Simulation summary

Within r²SCAN, La2MgIrO6 [P2_1/c, #14] is found to have a G of 66 GPa and a modulus of elasticity in tension of 174 GPa. a (112)-oriented Hf2Ir2SnTe surface [P-4m2, #115] was studied in r²SCAN (remark: on (112), C next to Hf, H to Hf and Ir), where its r2SCAN CH4(g) dissociative chemisorption barrier equals 0.25 eV, its kinetic barrier to dissociation of surface-bound CH4 with the r2SCAN meta-GGA equals 0.56 eV and its r2SCAN TS energy for CH4 dissociation relative to the gas-phase molecule and clean surface equals 0.25 eV. Within r²SCAN, Ti4Hg2C3 [P-3m1] is found to have a bulk modulus B of 150 GPa. BaY2SiO3N2 [Fmmm, #69] was studied in PBEsol, at the ground state's structure, where its estimated energy separation from the Ce³⁺ 5d state to the conduction band minimum equals 0.51 eV. HfTi2O6 [Cm, #8] (without spin polarization) was studied in r²SCAN, where its formation energy equals -3.46 eV/atom. a (001)-oriented I-Cu2WS4 surface was studied in band alignment (HSE06, as a correction to r²SCAN+rVV10), where its HER driving force of conduction-band electrons at pH 7 from HSE06 equals 0.03 eV, its E(O₂/H₂O) − EV (HSE06, pH 7) equals 1.01 eV and its limiting overpotential available for splitting neutral water on the most stable crystal face at the HSE06 level equals 0.03 eV. Cr8Mn [I4/mmm] was studied in r²SCAN, where its site magnetic moment (max.) equals 3.43 Bohr magnetons, its saturation magnetization equals 0.00 T, its absolute spin polarisation at the Fermi level equals 0.00 % and its energy of the lowest non-ferromagnetic order relative to the ferromagnetic state equals -272 meV per magnetic atom. In31TcO32 [P4mm, #99] was studied in r²SCAN, where its atomic volume equals 18.2 Å^3/atom. Within HSE06, ordered Mg0.75Zn0.25Te [I-42m, #121] is found to have a theoretical smallest valence-to-conduction band separation at the same k-point of 2.98 eV and a theoretical fundamental gap including spin–orbit effects of 2.69 eV. Sc2ZrO5 [Cmcm] was studied in r²SCAN, where its bulk modulus B equals 167 GPa. Cs2As6Te [Cm, #8] was studied in r²SCAN+rVV10, where its formation energy equals -0.33 eV/atom. Hf2Co3Ga [P6_3/mmc, #194] was studied in r²SCAN, where its site magnetic moment (max.) equals 1.43 Bohr magnetons, its saturation magnetization equals 0.00 T, its absolute spin polarisation at the Fermi level equals 0.00 % and its energy of the lowest non-ferromagnetic order relative to the ferromagnetic state equals -27 meV per magnetic atom. Within a hydrogen-like model (on r²SCAN+rVV10's band mass), an O atom occupying a N lattice site (O(N)) in ordered Cd0.5Zn0.5SnN2 [I-4, #82] (remark: a hydrogen-like estimate) is found to have a dopant donor ionisation energy from the conduction-band edge of 0.01 eV and a deepest defect transition level, from the nearer of the VBM and CBM of 0.01 eV. Li10Lu10O19 [C2, #5] was studied in r²SCAN, where its ion-clamped dielectric constant (r²SCAN) equals 4.03. Rb2NaRuBr6 [C2/m] was studied in HSE06, where its theoretical electronic band gap equals 2.06 eV. In15IrTaV15O64 [P1, #1] was studied in r²SCAN, where its atomic volume equals 11.1 Å^3/atom. The neutral vanadium vacancy (Vac(V)) in Gd2V2O2Se3 [C2/m, #12] (μ_V at the V-rich limit) was studied in r²SCAN, where its defect formation enthalpy ΔHf equals 1.65 eV. Within HSE06, KYZrO4 [P-42_1m, #113] is found to have a theoretical smallest valence-to-conduction band separation at the same k-point of 5.12 eV. Within r²SCAN, Hf2Zr4Ru5Pd2Ag2 [I4/mmm, #139] is found to have a formation energy of -0.65 eV/atom. a (001)-oriented ordered In0.5Ga0.5Te surface [P2/m, #10] was studied in r²SCAN+rVV10, where its VBM depth below vacuum equals 5.22 eV. Within r²SCAN, Co3NiSi8 [Pm-3m, #221] is found to have a bulk modulus B of 195 GPa. Within r²SCAN, LuHgHf2N2 [P6_3/mmc, #194] is found to have a G of 107 GPa and a modulus of elasticity in tension of 265 GPa. Within r²SCAN, KBaGaTeO6 [F-43m, #216] is found to have an ion-clamped dielectric constant (r²SCAN) of 4.72. La2N3H3 [C2/m] was studied in r²SCAN, where its formation energy equals -0.98 eV/atom.